HSE06 run on HfZrO₄ (P1̄), antimony dopant on a zirconium site, alloy with ordered site occupancies finished: distance from the Sb atom to its nearest neighbour, O (charge +1) = 1.96 Å, displacement of the Sb atom from the lattice site (charge +1) = 0.14 Å, distance from the Sb atom to its nearest neighbour, O (charge -1) = 2.04 Å, displacement of the Sb atom from the lattice site (charge -1) = 0.17 Å
DD-RSH-CAM run on zincite (ZnO), antimony dopant on a zinc site finished: distance from the Sb atom to its nearest neighbour, O (charge +3) = 1.85 Å, displacement of the Sb atom from the lattice site (charge +3) = 0.03 Å, distance from the Sb atom to its nearest neighbour, O (charge +2) = 1.96 Å, displacement of the Sb atom from the lattice site (charge +2) = 0.01 Å, distance from the Sb atom to its nearest neighbour, O (charge +1) = 2.00 Å, displacement of the Sb atom from the lattice site (charge +1) = 0.26 Å
HSE06 run on anatase (TiO₂), antimony dopant on a titanium site finished: distance from the Sb atom to its nearest neighbour, O (charge +1) = 1.96 Å, displacement of the Sb atom from the lattice site (charge +1) = 0.00 Å
HSE06 run on tetragonal PbTiO₃, antimony dopant on a titanium site finished: distance from the Sb atom to its nearest neighbour, O (charge +1) = 1.91 Å, displacement of the Sb atom from the lattice site (charge +1) = 0.23 Å, distance from the Sb atom to its nearest neighbour, O (charge -1) = 2.02 Å, displacement of the Sb atom from the lattice site (charge -1) = 0.12 Å
HSE06 run on m-ZrO₂, antimony dopant on a zirconium site finished: distance from the Sb atom to its nearest neighbour, O (charge +1) = 1.96 Å, displacement of the Sb atom from the lattice site (charge +1) = 0.17 Å, distance from the Sb atom to its nearest neighbour, O (charge -1) = 2.04 Å, displacement of the Sb atom from the lattice site (charge -1) = 0.19 Å
r2SCAN run on ZnInGaO4 (R3m), Sb on In's site (remark: this charge state isn't settled) finished: distance from the Sb atom to its nearest neighbour, O (charge +1) = 2.11 Å, displacement of the Sb atom from the lattice site (charge +1) = 0.04 Å
DD-RSH-CAM run on Y₃Al₅O₁₂ garnet, antimony dopant on an yttrium site finished: distance from the Sb atom to its nearest neighbour, O (charge +2) = 2.06 Å, displacement of the Sb atom from the lattice site (charge +2) = 0.01 Å, distance from the Sb atom to its nearest neighbour, O (charge 0) = 2.31 Å, displacement of the Sb atom from the lattice site (charge 0) = 0.02 Å
HSE06 run on alpha-SnO (P4/nmm), Sb on Sn's site finished: distance from the Sb atom to its nearest neighbour, O (charge +1) = 2.08 Å, displacement of the Sb atom from the lattice site (charge +1) = 0.13 Å
r2SCAN run on sapphire (Al₂O₃), antimony dopant on an aluminum site finished: distance from the Sb atom to its nearest neighbour, O (charge -4) = 2.10 Å, displacement of the Sb atom from the lattice site (charge -4) = 0.93 Å
r2SCAN run on cubic SrTiO3 (Pm-3m), Sb on Sr's site finished: distance from the Sb atom to its nearest neighbour, O (charge +3) = 2.04 Å, displacement of the Sb atom from the lattice site (charge +3) = 0.67 Å, distance from the Sb atom to its nearest neighbour, O (charge +1) = 2.10 Å, displacement of the Sb atom from the lattice site (charge +1) = 0.66 Å
HSE06 run on zircon-type HfSiO₄, antimony dopant on a silicon site (remark: this charge state isn't settled) finished: distance from the Sb atom to its nearest neighbour, O (charge +1) = 1.82 Å, displacement of the Sb atom from the lattice site (charge +1) = 0.00 Å, distance from the Sb atom to its nearest neighbour, O (charge 0) = 1.90 Å, displacement of the Sb atom from the lattice site (charge 0) = 0.36 Å, distance from the Sb atom to its nearest neighbour, O (charge -1) = 1.97 Å, displacement of the Sb atom from the lattice site (charge -1) = 0.53 Å
HSE06 run on trigonal YOF, antimony dopant on an yttrium site finished: distance from the Sb atom to its nearest neighbour, O (charge +2) = 1.90 Å, displacement of the Sb atom from the lattice site (charge +2) = 0.24 Å, distance from the Sb atom to its nearest neighbour, O (charge 0) = 2.05 Å, displacement of the Sb atom from the lattice site (charge 0) = 0.18 Å